Simulation summary

When substitutional Y on the Ti site (Y<sub>Ti</sub>) in NTi (space group Fm-3m, no. 225) (rich limits set by the pure elements or spontaneous vacancies, ignoring other compounds) is calculated with RPBE on r2SCAN geometries (remark: not checked against measurements), the Y impurity formation energy in the Ti-rich limit, referenced to bulk Y is 0.43 eV and the Y impurity formation energy in the N-rich limit, referenced to bulk Y is -1.33 eV.

When Re on Hf's site in HfZrO4 (space group P21) (an ordered alloy) is calculated with hybrid DFT (HSE06), the ZPL position for hole capture by a center of charge 0 is 3.00 eV, the lattice relaxation energy for hole capture by the 0 charge state is 1.25 eV, the average phonon energy ⟨ħω⟩ for hole trapping at a defect of charge 0 is 65 meV, the HR factor S, lower limit (h⁺ capture, charge state 0) is 19.2, the crossing-point barrier for nonradiative multiphonon hole capture by the center in charge state 0 is 0.62 eV and the emission peak energy for radiative hole capture in charge state 0 is 1.75 eV.

When the aqueous oxidation of the Ge-H bond of GeH3-H by H2SO5 (3 further explicit waters, etchant at 1 mol/L, its parts already together, one-step oxidation) is calculated with PBE0-D3(BJ)/SMD//B3LYP-D4 (remark: this method missed its lab check; the change with temperature is unreliable; B3LYP-D4 and ωB97M-V disagree, so the saddle may be misplaced; ωB97M-V's barriers for Ge and SiGe are far above those from measured etch rates), the log10 of the per-bond transition state theory rate in s⁻¹ at 80 °C with 1 M preformed etchant complex is -2.5 and the log10 of the per-bond transition state theory rate in s⁻¹ at 130 °C with 1 M preformed etchant complex is -1.4.

When Al on Ge's site next to S on Ge's site in diamond-cubic Ge (space group Fd-3m) (at the measured lattice, charge 0, spin 1/2, about C3v symmetry, nucleus: Ge with 4 Ge at 2.45 to 2.46 Å, 2.45 Å from the atom with the most spin, mean of 6 alike) is calculated with PBEsol on HSE06 geometries (remark: the cell is far too small for this state; sensitive to the k-mesh; the isotropic part lacks core polarization), the a<sub>iso</sub>(⁷³Ge) is -6.74 MHz and the uniaxial part (A∥ − A<sub>iso</sub>)/2 of the Ge-73 hyperfine tensor is -0.30 MHz.

When substitutional Si on the W site (Si<sub>W</sub>) in NW<sub>2</sub> (space group I4<sub>1</sub>/amd, no. 141) is calculated with DFT (r2SCAN), the Si Bader charge is 1.05 e, the Si site moment, m(Si) is 0 μB, the trace of the relaxation volume tensor is 0.7 Å^3 and the minimum Si-N distance is 1.75 Å.

We ran rev-vdW-DF2 on the loss of one H atom from adsorbed RuHCl3 to the Al/Ru-terminated RuAl(110) surface, leaving RuCl3* and H* (remark: this method missed its lab check) and found that its activation barrier relative to the adsorbed reactant is 0.33 eV.

We ran transition-state theory on r2SCAN+rVV10 on one He atom in GeSe<sub>2</sub> with an amorphous structure (at one cell's bottleneck, centred 2.58 Å from the nearest atom of the undisturbed glass, closest contact He to Se 2.72 Å) (remark: not checked against measurements; a learned potential made the glass; uncertain by an order of magnitude or more; a real film may be far more permeable) and found that its log_10 of the 25 °C dilute-gas permeability through that cell, expressed in mol s⁻¹ m⁻¹ Pa⁻¹ is -18.3, its log_10 of the 200 °C dilute-gas permeability through that cell, expressed in mol s⁻¹ m⁻¹ Pa⁻¹ is -16.4 and its log_10 of the 400 °C dilute-gas permeability through that cell, expressed in mol s⁻¹ m⁻¹ Pa⁻¹ is -15.4.

We ran DFT (r2SCAN) on a freestanding [001]-oriented nanowire, 0.63 nm in diameter, of Al<sub>3</sub>Hf (space group I4/mmm, no. 139) (D022 structure, 16 atoms per repeat, as Al12Hf4) (remark: partly reconstructed from the ideal cut; magnetic here, unlike the bulk, perhaps spuriously) and found that its average relaxation-induced bond strain with respect to the ideal as-cut geometry is 6.8 % and its largest center-to-center distance between atoms across the nanowire is 5.6 Å.

We ran HSE06 on r2SCAN geometries on a Zn atom (bonded to 6 O; 3.58 Å from the defect) at an O vacancy (charge 0; the missing O was bonded to 1 In and 2 Zn; nearest metals Zn at 1.7 Å, Zn at 1.8 Å, In at 1.8 Å, In at 3.2 Å and Ga at 3.5 Å) in amorphous In-Ga-Zn oxide (In:Ga:Zn = 3:1:2) (remark: such values missed their lab check; a learned potential made the glass) and found that its ⁶⁷Zn NQCC (C_Q) is 12.2 MHz.

When gaseous BiF (name: bismuth monofluoride) is calculated with binary-encounter-Bethe (BEB) theory on G0W0 levels//ωB97X-D3(BJ) (remark: this method missed its lab check), the σ<sub>max</sub> (total electron-impact ionization) is 5.88 Å².

When a Ga atom (bonded to 4 O; 3.92 Å from the defect) at an O vacancy holding two H (charge 0; as two H on metals; the missing O was bonded to 3 Ga; nearest metals Ga at 1.7 Å, Ga at 1.9 Å, Ga at 2.0 Å, Ga at 3.2 Å and Zn at 3.2 Å) in amorphous Ga-Zn oxide (Ga:Zn = 5:1) is calculated with LAK on r2SCAN geometries (remark: such values missed their lab check; a learned potential made the glass; includes a lasting rearrangement of the glass), the ⁷¹Ga quadrupolar coupling constant C_Q is -7.0 MHz.

We ran HSE06-D3(BJ)//r2SCAN+rVV10 on the reaction O-H* + Ti(OiPr)4 → O-Ti(OiPr)3* + iPrOH (first ligand exchange) on chlorinated α-Al<sub>2</sub>O<sub>3</sub>(0001), with 5.1 terminal Cl and 5.1 bridging OH per nm² (1.37 nm² cell) (remark: r2SCAN+rVV10 missed its lab check on barriers; a higher saddle may lie on the way; a lower path may exist; the saddle covers only a later part of the step) and found that its E<sub>a</sub> from an intermediate is 3.52 eV and its ΔE<sub>TS</sub> with reactants at infinite separation as reference is 1.60 eV.